Simulation summary

Crystal	Symmetry	Theory	Result	experiment
K3Cr4F12	P2/c	r2SCAN+U+rVV10	density ρ 3.41 g cm⁻³; signed distance to the hull of all other phases (positive above) 29 meV atom⁻¹	-
tetragonal Ti2Al5Si	P-4m2	GGA-PBE	K0 112 GPa	-
Zr6MoSb2	P-62m	r2SCAN meta-GGA	density ρ 7.43 g cm⁻³; crystal binding energy relative to isolated atoms 5.48 eV/atom; electronic density of states at the Fermi level N(EF) 0.62 per eV per atom	-
rhombohedral ScHfFe4	R-3m	r2SCAN meta-GGA	density ρ 8.53 g cm⁻³; signed distance to the hull of all other phases (positive above) -4 meV atom⁻¹; crystal binding energy relative to isolated atoms 5.07 eV/atom; electronic density of states at the Fermi level N(EF) 0.32 per eV per atom	-
Cu2CdSiS4	I-42m	DD-r2SCANH with spin-orbit coupling	calculated band gap Eg 2.59 eV	Cu2CdSiS4 (wurtz-stannite, Pmn21): band gap = 2.45 eV (300 K, indirect)
Li2TaNbO6	R3	GGA-PBE	ΔHf -2.61 eV/atom	-
tetragonal Cs2KAs	P4/nmm	HSE06 hybrid DFT	calculated band gap Eg 1.58 eV	-
half-Heusler LiGaSn	F-43m	r2SCAN meta-GGA	density ρ 5.12 g cm⁻³; signed distance to the hull of all other phases (positive above) -54 meV atom⁻¹; crystal binding energy relative to isolated atoms 2.87 eV/atom	-